Calculated properties

crystal & case & functional & remark & insertion energy of the intact molecule from the gas phase to a site beside the bond in the empty glass [eV] \\
\hline
HfSiO$_4$ glass & reaction Hf-O + CH3OH → Hf-OCH3 + H-O of one molecule with one Hf-O bond, for one reaction site picked to give a low-energy transition state, where O joining 1 Si and 1 Hf at 142° is displaced from Hf bonded to 6 O, breaking a 1.98 Å bond & PBE0-D3(BJ) on r²SCAN+rVV10 geometries & not checked against measurements; a learned potential made the glass; other bonds change too; the search is unsure in glasses with a metal & -0.82 \\
PSG with a 1:8 P:Si atomic ratio (modeled as Si$_{32}$P$_4$O$_{74}$) & reaction P-O + CH3OH → P-OCH3 + H-O of one molecule with one P-O bond, one site chosen for a low-lying TS, bond length 1.58 Å, attacked P neighbors: 4 O, leaving O neighbors: 1 P + 1 Si, P–O–Si angle: 137° & rev-vdW-DF2 on r²SCAN+rVV10 geometries & not checked against measurements; the glass is a bond-switching model & -0.52 \\
WO$_3$ glass & reaction W-O + H2O → W-OH + H-O of one molecule with one W-O bond, site selected as typical, W–O distance 1.94 Å, first shell of 6 O for the attacked W and 2 W for the leaving O, W–O–W = 121° & r²SCAN+rVV10 & not checked against measurements; a learned potential made the glass; other bonds change too; its cells are open ones, with large voids; the search is unsure in glasses with a metal & -0.98 \\
borophosphosilicate glass (Si$_{28}$B$_6$P$_4$O$_{75}$, B:P:Si = 3:2:14) & reaction P=O + H2 → P(H)-OH of one molecule with one P=O bond, at one 1.46 Å bond picked for a low transition state, with the attacked P bonded to O at 1.46, O at 1.56, O at 1.57 and O at 1.58 Å, and the double bond's O to 1 P & r²SCAN on r²SCAN+rVV10 geometries & not checked against measurements; the glass is a bond-switching model & 0.30 \\
amorphous SiOCN with 11% H (modelled as Si40O40N18C10H14) & reaction Si-N + CH3OH → Si-OCH3 + H-N of one molecule with one Si-N bond, at one 1.72 Å bond picked for a low transition state, with the attacked Si bonded to 1 O and 3 N, and the leaving N to 1 H and 2 Si at angles of 116° and 116° to the bond & PBE0-D3(BJ) on r²SCAN+rVV10 geometries & not checked against measurements; the glass is a bond-switching model & -0.99 \\
Si$_{22}$C$_{22}$O$_{33}$H$_{66}$ supercell representing low-k OSG (SiCOH) with one terminal methyl per Si & reaction Si-CH3 + HBr → Si-Br + CH4 of one molecule with one Si-CH3 bond, scission of one 1.85 Å bond chosen for its low-lying transition state, with 2 O and 2 C around the attacked silicon and 3 H and 1 Si around the leaving carbon, whose other bonds lie 111°, 111° and 113° from it & r²SCAN+rVV10 & not checked against measurements; the glass is a bond-switching model & -0.32 \\
GeSe$_2$ glass & reaction Ge-Se + H2O → Ge-OH + H-Se of one molecule with one Ge-Se bond, single 2.34 Å bond picked for low TS energy, attacked Ge 4-fold coordinated by Se, leaving Se 2-fold coordinated by Ge, bond angle at that Se 103° & PBE0-D3(BJ) on r²SCAN+rVV10 geometries & not checked against measurements; a learned potential made the glass & 0.10 \\
amorphous Si2N2O & reaction Si-O + H2S → Si-SH + H-O of one molecule with one Si-O bond, at one 1.63 Å bond picked for a low transition state, with the attacked Si bonded to 3 O and 1 N, and the leaving O to 2 Si at an angle of 122° to the bond & PBE0-D3(BJ) on r²SCAN+rVV10 geometries & not checked against measurements; a learned potential made the glass & -0.10 \\
InGaZnO$_4$ glass & reaction In-O + H2 → In-H + H-O of one molecule with one In-O bond, at a representative 2.26 Å In–O bond, with the attacked In coordinated by 6 O, and the leaving O by 2 Zn and 2 In at 90°, 99° and 132° to that bond & rev-vdW-DF2 on r²SCAN+rVV10 geometries & not checked against measurements; a learned potential made the glass; the search is unsure in glasses with a metal & 0.95 \\
Si$_{30}$C$_{10}$O$_{55}$H$_{30}$ model of organosilicate glass (SiCOH) with a methyl-to-silicon ratio of 1:3 & reaction Si-O + H2S → Si-SH + H-O of one molecule with one Si-O bond, site selected as typical, Si–O distance 1.62 Å, first shell of 4 O for the attacked Si and 2 Si for the leaving O, Si–O–Si = 137° & rev-vdW-DF2 on r²SCAN+rVV10 geometries & not checked against measurements; the glass is a bond-switching model & 0.00 \\
organosilicate glass (SiCOH) with 25% of its bridges as Si-CH$_2$-Si (Si$_{32}$C$_{16}$O$_{48}$H$_{32}$ model) & reaction Si-O + CH3OH → Si-OCH3 + H-O of one molecule with one Si-O bond, single 1.63 Å bond picked for low TS energy, attacked Si 4-fold coordinated by O, leaving O 2-fold coordinated by Si, bond angle at that O 134° & rev-vdW-DF2 on r²SCAN+rVV10 geometries & not checked against measurements; the glass is a bond-switching model & -0.45 \\
amorphous SiOC (9 at.% C, no H, modeled as Si$_{42}$C$_{10}$O$_{64}$) & reaction Si-C + HBr → Si-Br + H-C of one molecule with one Si-C bond, local geometry of one 1.88 Å bond selected for an energetically low transition state: target Si linked to 2 O and 2 C, outgoing C to 4 Si with back bonds at 87°, 109° and 139° to the reacting bond & r²SCAN+rVV10 & not checked against measurements; the glass is a bond-switching model & -0.44 \\